P-4m2 InGaAs2 (112) [zincblende (110)] with an I-42d copper aluminum ditelluride (110) overlayer, fit 2
functional: r²SCAN+rVV10 with HSE06 band edges
remark: not checked against measurements
hole barrier from the film into the substrate: -0.14 eV
electron barrier from the substrate into the film: 1.41 eV

Pm-3n Nb3Au(100) on Pca21 HfO2(100)
functional: r²SCAN+rVV10
remark: this method failed a lab check: work of separation
separation work: 2.52 J/m²